{"formula": "C substituting for Si at the coherent interface of C54 TiSi2(001) with O-terminated α-quartz SiO2(0001)", "case": "one solute atom per 0.59 nm², matched at 1:1 surface cells, rotated by 0.1°, SiO2 strained by -2.9% and -3.4%, with a the shortest axis and c the longest", "xc": "RPBE", "remark": "not checked against measurements; an idealized interface, with no sites tried inside the SiO2; the solute relaxes over 1 Å off that site", "segregation energy from its most stable form, off the lattice sites beside an empty Si site, in bulk TiSi2 (negative if bound) (most stable site) [eV]": -3.02}